Formula & Space group & Case & Functional & Remark & Surface energy γ [J/m²] & lab value \\
\hline
NbNO (100) surface & I4$_1$md, no. 109 & 7.8 Å thick film & GGA-PBE & doubtful: it includes the strain energy of another functional's geometry & 0.66 & - \\
BeTiB (11$\bar{2}$0) surface & P$\bar{6}$m2, no. 187 & 8.2 Å thick film & PET-OMAD-S (machine-learned potential) & - & 3.46 & - \\
InGaAsSb & R3m & (11-20) surface, 8.6 Å film & GGA-PBEsol & - & 0.38 & - \\
Mo & Im-3m & (110) surface, 11.0 Å film & optB88-vdW & doubtful: it includes the strain energy of another functional's geometry & 3.04 & Mo (bcc, Im-3m): mean surface energy = 2.2 J/m² \\
Th3B2C3 & P2/m & (110) surface, 7.8 Å film & r2SCAN meta-GGA & doubtful: it includes the strain energy of another functional's geometry & 1.15 & - \\
rutile TiO2 & P42/mnm & (100) surface, 6.9 Å film & MACE-MPA-0+D3(BJ) (machine-learned potential) & - & 1.09 & TiO2 (rutile, P42/mnm): mean surface energy = 2.2 J/m² (calorimetry) \\
α-diplatinum silicide (101) surface & - & 9.9 Å thick film & r2SCAN meta-GGA & doubtful: it includes the strain energy of another functional's geometry & 1.36 & - \\
AlN & F-43m & (110) surface, 10.9 Å film & SCAN & doubtful: it includes the strain energy of another functional's geometry & 2.50 & - \\